Computed values

monoclinic H2CdGeO4 (space group Pm, no. 6)
functional: DFT-PBEsol
lowest optical phonon at the zone centre (negative if imaginary): 112.5 cm⁻¹
mean electronic relative permittivity: 4.315

half-Heusler TiCoSb (space group F-43m, no. 216), +2.4% [110] uniaxial strain
functional: PET-MAD-S 1.6+D3(BJ) (machine-learned potential)
energy relative to the unstrained cell: 5.812 meV/atom
uniaxial stress, positive in tension: 4.731 GPa

trigonal Cd5ZnS3Se3 (space group P3m1, no. 156)
functional: DFT-HSE06
calculated smallest direct gap: 1.681 eV

monoclinic Ta2Nb3As5 (space group C2/m, no. 12)
functional: DFT-r2SCAN
density of states within about 0.2 eV of the Fermi level: 0.550 states/eV per atom

orthorhombic IrCo5 (space group Cmmm, no. 65), -2% [100] uniaxial strain
functional: DFT-PBEsol
net magnetic moment: 1.32 μB per atom

Pb2MgSeTe2 (space group P3m1), at 3 GPa
functional: DFT (LDA)
elastic constant C44: 47.51 GPa
Poisson's ratio (Hill average): 0.307
longitudinal speed of sound in a polycrystal: 3.623 km/s
transverse speed of sound in a polycrystal: 1.913 km/s
elastic Debye temperature: 212.3 K

Mg2CdZn3O6 (space group Pmmm), +0.8% biaxial strain in the (001) plane
functional: DFT-PBEsol
volume: 10.4 Å³ per atom

Sc3PbC (space group Pm-3m)
functional: RPBE
Poisson's ratio (Hill average): 0.180
longitudinal speed of sound in a polycrystal: 5.564 km/s
transverse speed of sound in a polycrystal: 3.476 km/s
elastic Debye temperature: 422.9 K